First-principles data

## m-HfO2, interstitial H atom next to Si on the Hf site, charge 0, spin 1/2, about C1 symmetry, nucleus: Hf with 7 O at 2.04 to 2.24 Å, 3.37 Å from the atom with the most spin
HSE06 results
remark: this charge is never the stable one; the isotropic part lacks core polarization
smallest-magnitude principal value of the ¹⁷⁷Hf hyperfine tensor: 10.6 MHz
intermediate-magnitude principal value of the ¹⁷⁷Hf hyperfine tensor: 10.7 MHz
hafnium-177 hyperfine interaction tensor eigenvalue farthest from zero: 13.3 MHz